The band of the bend of OH bonded to Si (mixed with the Si-O stretch of OH bonded to Si; O-C stretch of CH3 bonded to O; 2 modes per cell) at the reacting site after the step O-H* + Si(nPr)(OMe)3 → O-Si(nPr)(OMe)2* + MeOH on a-SiO$_2$ surface at a coverage of 4.1 OH/nm² (computational cell 1.5 nm² in area) was studied in r2SCAN+rVV10 (remark: such values missed their lab check in r2SCAN+rVV10; one small patch, and a learned potential made the glass; the product may have lower forms), where its intensity-weighted centroid of the harmonic frequencies equals 1057 cm-1.
Within rev-vdW-DF2, the band of the Ge-H stretch of GeH bonded to Ge and two Si (one mode per cell) at the reacting site after the step SiH3CH3(g) → SiH2CH3* + H* (at two bonded surface atoms (bare Ge and bare Ge)) on otherwise H-terminated Si(110) (computational cell 1.3 nm² in area) (remark: the product may have lower forms) is found to have a harmonic vibrational frequency of 1960 cm-1.
The N self-interstitial adjacent to an Al atom occupying a Ga lattice site in wurtzite gallium nitride (#186) (charge 0, C1 symmetry, local vibrational mode: the highest of 6, mainly a stretch of N-N) was studied in DFT (r2SCAN), where its harmonic frequency equals 1242 cm-1, its harmonic wavenumber after ¹⁴N → ¹⁵N isotopic substitution at the defect N atom equals 1219 cm-1 and its harmonic LVM frequency (¹⁵N instead of ¹⁴N on one atom 1.37 Å away from the defect nitrogen) equals 1224 cm-1.
Within r2SCAN+rVV10, the band of the bend of NH bonded to Ru and Si (mixed with the bend of CH bonded to two C and Ru; the higher in wavenumber of 2 such; one mode per cell) at the reacting site after the step N-H* + Ru(EtCp)(dmpd) → N-Ru(EtCp)* + Hdmpd (dmpd = 2,4-dimethylpentadienyl) on β-Si$_3$N$_4$(0001) surface terminated with 6.0 NH$_2$ and 6.0 NH per nm² (computational cell 1.5 nm² in area) (remark: such values missed their lab check in r2SCAN+rVV10; the product may have lower forms) is found to have a harmonic vibrational frequency of 1029 cm-1.
Within RPBE at r2SCAN's lattice, a vanadium atom occupying a Si lattice site adjacent to a Mg atom occupying a Si lattice site in 4H-silicon carbide (4H polytype, charge 0, Cs symmetry, local vibrational mode: the highest of 3, mostly of atoms other than the defect's Mg, in a phonon gap) (remark: its lab check passed, but had no case like this) is found to have a harmonic wavenumber for a supercell of 96 lattice sites with single-k-point sampling of 674 cm-1.
Within rev-vdW-DF2, the band of the Hf-O stretch of O bonded to two Hf and Ru (the lower in wavenumber of 2 such; one mode per cell) at the reacting site after the step O-H* + RuCp2 → O-Ru(C5H5)* + CpH on HfO$_2$(-111) (monoclinic, hydroxylated, terminal OH 2.3/nm², bridging OH 2.3/nm²) (computational cell 1.3 nm² in area) (remark: such values missed their lab check in r2SCAN+rVV10; the product may have lower forms; less sure, as it couples to atoms that were held) is found to have a harmonic vibrational frequency of 499 cm-1.